AgLiCdSiS4 (I-4); GGA-PBEsol; heat of formation -0.7 eV atom⁻¹
rubidium barium tantalum oxide RbBa$_2$TaO$_5$ (#71), (100) surface plane, film thickness 8.1 Å; r²SCAN; ionization potential (IP) 3.5 eV
B6P5As (Cm), neutral P vacancy (site 4 of 5), 24-atom cell; HSE; total spin magnetic moment of the cell 1 μ_B; largest atomic spin magnetic moment 0.333 μ_B
zirconium iridium platinum silicide Zr$_2$IrPtSi$_2$ (#31), (010) surface plane, film thickness 13.1 Å; GGA-PBEsol; work function 4.9 eV
Mg-W-Pt compound MgWPt$_2$ (#123), neutral platinum vacancy defect, cell size N$_{atoms}$ = 32; rVV10; average DOS within approximately ±0.4 eV of the Fermi level 0.487 states/eV per atom
hafnium tantalum tin selenide HfTa$_2$SnSe$_8$ (#10); rVV10; volume 26 Å³/atom
Ta7Cr (R-3m), neutral Ta vacancy (site 1 of 3), 32-atom cell, Cr-rich; r²SCAN; formation energy 3.6 eV
Ba-Cu-In compound BaCu$_2$In (#166), tin substitutional on indium, 1 in every 8 substituted; MACE-MPA-0 (machine-learned potential); substitution energy E$_{sub}$ -0.4 eV